First-principles data

crystal; symmetry; case; method; remark; result
PbZnS2O8; P-3; -; TASK; -; harmonic mean of the directional hole effective masses 2.322 m₀
KB₂SbO₆; No. 148; -; GGA-PBEsol; doubtful; harmonic mean of the directional hole effective masses 3.217 m₀
C₈H₆Te₂; No. 14; -; rVV10; -; "harmonic mean of the directional hole effective masses 1.044 m₀; arithmetic mean of the Voigt and Reuss shear moduli 5.68 GPa; polycrystalline Young's modulus (Hill) 14.85 GPa; Voigt-Reuss-Hill Poisson ratio ν_VRH 0.308"
C₄H₄GaI₃N₂; No. 2; -; LDA; doubtful; harmonic mean of the directional hole effective masses 2.253 m₀
Se₂S; No. 1; -3.6% equibiaxial strain in (001), other strain components zero; r²SCAN+D3(BJ); -; "harmonic mean of the directional hole effective masses 0.879 m₀; strain energy 7.387 meV per atom; average in-plane stress (tensile positive) -1.155 GPa"
IrKSe₂; No. 164; -; GGA-PBEsol; -; "harmonic mean of the directional hole effective masses 0.896 m₀; arithmetic mean of the Voigt and Reuss shear moduli 34.38 GPa; polycrystalline Young's modulus (Hill) 87.22 GPa; C11 134.8 GPa; C12 47.13 GPa"
Ca₂HFBr₂; No. 115; -; GGA-PBEsol; doubtful: it relaxed to a cell whose proportions differ from the given one's by over 8%; "harmonic mean of the directional hole effective masses 1.350 m₀; arithmetic mean of the Voigt and Reuss shear moduli 17.15 GPa; polycrystalline Young's modulus (Hill) 40.95 GPa; C11 89.20 GPa; C12 15.14 GPa"
LuSbO4; I41/a; -; GGA-PBEsol; doubtful; harmonic mean of the directional hole effective masses 3.580 m₀